Calculated properties

PBE0-D3(BJ)//ωB97X-D3(BJ) predicts that the gas-phase dissociative ionization e⁻ + TaF5(PMe3) → TaF4(PMe3)⁺ + F + 2 e⁻ (remark: not checked against measurements) has a thermodynamic threshold (T = 0 K) of 12.04 eV.
ωB97M-V//ωB97X-D3(BJ) predicts that the gas-phase dissociative ionization e⁻ + SiI(NMe2) → Si(NMe2) + I⁺ + 2 e⁻ (remark: not checked against measurements) has a thermodynamic threshold (T = 0 K) of 13.34 eV.
CCSD(T)//ωB97X-D3(BJ) gives the gas-phase reaction e + Nb(O)H3 → NbH3 + O⁺ + 2e (remark: not checked against measurements; a large triples correction; a structure keeps a stray imaginary mode) a thermodynamic threshold (T = 0 K) of 21.68 eV.
PBE0-D3(BJ)//ωB97X-D3(BJ) gives dissociative ionization of gaseous SiCl3(NH3) by electron impact to give SiCl3 + NH3⁺ + 2 e⁻ (remark: not checked against measurements) a thermodynamic threshold (T = 0 K) of 10.37 eV.
ωB97M-V//ωB97X-D3(BJ) predicts that electron-impact ion-pair formation of Zr⁺ and Cl⁻ from gas-phase ZrCl (remark: not checked against measurements; a ground state's spin is unsure; an atom's spin-orbit lowering may be too small) has a thermodynamic threshold (T = 0 K) of 7.61 eV.
B2GP-PLYP-D3(BJ)//ωB97X-D3(BJ) gives the gas-phase dissociative electron attachment e⁻ + GaOI → GaO + I⁻ (remark: not checked against measurements) a thermodynamic threshold (T = 0 K) of -0.08 eV.
CCSD(T)//ωB97X-D3(BJ) gives the gas-phase dissociative ionization e⁻ + GaEtCl → GaEt + Cl⁺ + 2 e⁻ (remark: not checked against measurements) a thermodynamic threshold (T = 0 K) of 15.85 eV.
ωB97M-V//ωB97X-D3(BJ) gives the gas-phase dissociative electron attachment e⁻ + GeCl3(NiPr2) → GeCl2(NiPr2) + Cl⁻ (remark: not checked against measurements) a thermodynamic threshold (T = 0 K) of 0.22 eV.
B2GP-PLYP-D3(BJ)//ωB97X-D3(BJ) predicts that the gas-phase dissociative ionization e⁻ + SnF3(NH2) → SnF3 + NH2⁺ + 2 e⁻ (remark: not checked against measurements) has a thermodynamic threshold (T = 0 K) of 14.17 eV.
CCSD(T)//ωB97X-D3(BJ) gives the gas-phase dissociative ionization e⁻ + TeMeCl → TeCl⁺ + CH3 + 2 e⁻ (remark: not checked against measurements) a thermodynamic threshold (T = 0 K) of 11.06 eV.
B2GP-PLYP-D3(BJ)//ωB97X-D3(BJ) gives the gas-phase ion-pair formation e⁻ + SbCl2(NHMe) → SbCl2⁻ + NHMe⁺ (rearranged) + e⁻ (remark: not checked against measurements; a ground state's spin is unsure) a thermodynamic threshold (T = 0 K) of 6.78 eV.
B2GP-PLYP-D3(BJ)//ωB97X-D3(BJ) predicts that the gas-phase ion-pair formation e⁻ + Zr(OEt)2 → Zr(OEt)⁺ + OEt⁻ + e⁻ (remark: not checked against measurements; a ground state's spin is unsure) has a thermodynamic threshold (T = 0 K) of 9.17 eV.
B2GP-PLYP-D3(BJ)//ωB97X-D3(BJ) gives the gas-phase ion-pair formation e⁻ + PtCp(OH) → PtCp⁺ + OH⁻ + e⁻ (remark: not checked against measurements; a ground state's spin is unsure) a thermodynamic threshold (T = 0 K) of 9.13 eV.
CCSD(T)//ωB97X-D3(BJ) predicts that the gas-phase dissociative electron attachment e⁻ + NbOCl2 → NbCl2⁻ + O (remark: not checked against measurements; some of this molecule's thresholds have a large triples correction; a ground state's spin is unsure) has a thermodynamic threshold (T = 0 K) of 6.08 eV.
ωB97M-V//ωB97X-D3(BJ) gives the H-loss channel forming SnCl⁻ in DEA to gaseous SnHCl (remark: not checked against measurements) a thermodynamic threshold (T = 0 K) of 1.20 eV.
B2GP-PLYP-D3(BJ)//ωB97X-D3(BJ) gives the gas-phase dissociative ionization e⁻ + SMe → CH3⁺ + S + 2 e⁻ (parent molecule: methanethiyl radical) (remark: not checked against measurements) a thermodynamic threshold (T = 0 K) of 12.78 eV.